First-principles data

Calculations on an In atom (neighbours O at 2.06, 2.07, 2.16, 2.22 and 2.25 Å; nearest metal In at 3.15 Å; 4.41 Å from the defect) at an O vacancy (charge +1; the missing O was bonded to 1 In, 1 Ga and 1 Zn; nearest metals Ga at 1.7 Å, Zn at 2.1 Å, In at 2.2 Å, Zn at 2.8 Å and Zn at 3.0 Å) in amorphous InGaZnO4 with HSE06 on r²SCAN geometries (remark: not checked against measurements; a learned potential made the glass; this method's Ga and In couplings were 30 to 70% too small in two measured radicals; the isotropic part lacks core polarization; this form is never the stable one in HSE06) yield a ¹¹⁵In hyperfine tensor average (Axx + Ayy + Azz)/3 of 54.2 MHz, a principal ¹¹⁵In hyperfine coupling constant of least magnitude of 52.3 MHz, a principal value of A(¹¹⁵In) with the second-largest magnitude of 52.5 MHz and a principal ¹¹⁵In hyperfine coupling constant of greatest magnitude of 58.0 MHz.